First-principles data

Q: What does TASK give for model 2 of the a-SiO2/a-InGaZnO4 interface with a nearby oxygen vacancy (z = 1.8 Å into a-SiO2 (z = 0 at interface 2), bonding neighbors: 1 In, 1 Si) (remark: one site in one model; a metastable level in HSE06; the same calculation in HSE06 missed its lab check)?
A: The transition level above valence band of amorphous InGaZnO4 (+1/0) is 1.25 eV.